amorphous In-Ga-Zn oxide (In:Ga:Zn = 4:1:1), O atom (bonded to 3 In and 1 Ga; 3.19 Å from the defect) at an O vacancy (charge +2; the missing O was bonded to 2 In, 1 Ga and 1 Zn; nearest metals Ga at 2.3 Å, In at 2.3 Å, In at 2.5 Å, Zn at 2.7 Å and In at 3.6 Å)
functional: HSE06 on r2SCAN geometries
remark: such values missed their lab check; a learned potential made the glass; includes a lasting rearrangement of the glass
¹⁷O QCC (C_Q): 3.97 MHz

amorphous oxide with a metal composition of In:Ga:Zn = 1:3:2, O atom (bonded to 1 In, 1 Ga and 2 Zn at 1.86 to 2.25 Å), quenched structure 1, no defects
functional: r2SCAN with semicore states
remark: such values missed their lab check; a learned potential made the glass
¹⁷O QCC (C_Q): 2.67 MHz

amorphous-phase InGaZnO4, O atom (bonded to 2 Ga and 1 Zn; 2.99 Å from the defect) at interstitial H (charge -1; as a hydroxyl; nearest metals Ga at 2.2 Å, Zn at 2.3 Å, Ga at 2.7 Å, Ga at 2.7 Å and In at 3.0 Å)
functional: r2SCAN
remark: such values missed their lab check; a learned potential made the glass; metals trap two of the electrons, and in HSE06 such forms are almost never as stable as charge +1
¹⁷O QCC (C_Q): 3.28 MHz
asymmetry parameter η of the electric field gradient tensor: 0.78

amorphous Ga-Zn-O with Ga:Zn = 5:1, O atom (bonded to 3 Ga; 2.55 Å from the defect) at interstitial H (charge -1; as H on metal; nearest metals Ga at 1.6 Å, Ga at 2.5 Å, Ga at 2.8 Å, Ga at 3.0 Å and Ga at 3.3 Å)
functional: LAK on r2SCAN geometries
remark: such values missed their lab check; a learned potential made the glass; usually not the lowest form at this charge
¹⁷O QCC (C_Q): 4.49 MHz

amorphous oxide with a metal composition of In:Ga:Zn = 2:1:1, O atom (neighbours Ga at 1.86 Å (which has 4 O), In at 2.25 Å (4 O), Zn at 2.25 Å (4 O), In at 2.29 Å (6 O); 2.45 Å from the defect) at an O vacancy (charge 0; the missing O was bonded to 1 In, 1 Ga and 1 Zn; nearest metals Ga at 1.5 Å, In at 1.7 Å, Zn at 2.0 Å, Ga at 3.1 Å and Zn at 3.5 Å)
functional: LAK on r2SCAN geometries
remark: such values missed their lab check; a learned potential made the glass
¹⁷O QCC (C_Q): -2.45 MHz
asymmetry parameter η of the electric field gradient tensor: 0.71

amorphous In-Ga-O with In:Ga = 1:1, O atom (bonded to 2 In and 2 Ga; 3.34 Å from the defect) at an O vacancy (charge +2; the missing O was bonded to 1 In and 2 Ga; nearest metals Ga at 2.3 Å, Ga at 2.3 Å, Ga at 2.6 Å, Ga at 2.8 Å and In at 3.1 Å)
functional: HSE06 on r2SCAN geometries
remark: such values missed their lab check; a learned potential made the glass
¹⁷O QCC (C_Q): -3.11 MHz

amorphous oxide with a metal composition of In:Ga:Zn = 2:1:2, O atom (bonded to 3 In; 2.79 Å from the defect) at interstitial H (charge -1; as H on metal; nearest metals Ga at 1.7 Å, In at 1.9 Å, In at 3.0 Å, Ga at 3.0 Å and In at 3.2 Å)
functional: LAK on r2SCAN geometries
remark: such values missed their lab check; a learned potential made the glass; usually not the lowest form at this charge
¹⁷O QCC (C_Q): 3.32 MHz

amorphous oxide with a metal composition of In:Ga:Zn = 4:2:3, O atom (bonded to 3 In and 1 Zn; 2.73 Å from the defect) at an O vacancy holding one H (charge -1; as H on metal; the missing O was bonded to 2 In and 1 Ga; nearest metals In at 1.9 Å, In at 2.1 Å, Ga at 2.9 Å, In at 3.1 Å and Ga at 3.2 Å)
functional: r2SCAN
remark: such values missed their lab check; a learned potential made the glass; it may ionize in a larger cell; metals trap two of the electrons, and in HSE06 such forms are almost never as stable as charge +1; includes a lasting rearrangement of the glass; the sign means little, as η is near 1
¹⁷O QCC (C_Q): -2.23 MHz
asymmetry parameter η of the electric field gradient tensor: 0.92

amorphous oxide with a metal composition of In:Ga:Zn = 1:3:6, O atom (bonded to 4 Zn; 2.92 Å from the defect) at interstitial H (charge -1; as H on metal; nearest metals Zn at 1.6 Å, Zn at 1.7 Å, Ga at 2.3 Å, Zn at 2.9 Å and Zn at 3.0 Å)
functional: HSE06 on r2SCAN geometries
remark: such values missed their lab check; a learned potential made the glass; usually not the lowest form at this charge
¹⁷O QCC (C_Q): -1.36 MHz

amorphous oxide with a metal composition of In:Ga:Zn = 2:2:1, O atom (bonded to 2 In, 1 Ga and 1 Zn; 3.84 Å from the defect) at interstitial H (charge +1; as a hydroxyl; nearest metals Ga at 2.3 Å, Ga at 2.5 Å, Zn at 2.6 Å, In at 2.7 Å and Zn at 3.2 Å)
functional: LAK on r2SCAN geometries
remark: such values missed their lab check; a learned potential made the glass
¹⁷O QCC (C_Q): -2.60 MHz

amorphous oxide with a metal composition of In:Ga:Zn = 3:1:2, O atom (bonded to 2 In, 1 Ga and 1 Zn at 1.90 to 2.33 Å), quenched structure 7, no defects
functional: HSE06 on r2SCAN geometries
remark: such values missed their lab check; a learned potential made the glass
¹⁷O QCC (C_Q): 3.00 MHz

amorphous oxide with a metal composition of In:Ga:Zn = 5:1:6, O atom (bonded to 1 In and 3 Zn; 3.01 Å from the defect) at interstitial H (charge -1; as a hydroxyl; nearest metals Zn at 2.3 Å, Zn at 2.4 Å, Zn at 2.8 Å, Zn at 2.8 Å and In at 2.8 Å)
functional: HSE06 on r2SCAN geometries
remark: such values missed their lab check; a learned potential made the glass; it may ionize in a larger cell; metals trap two of the electrons, and in HSE06 such forms are almost never as stable as charge +1; includes a lasting rearrangement of the glass; the sign means little, as η is near 1
¹⁷O QCC (C_Q): -2.81 MHz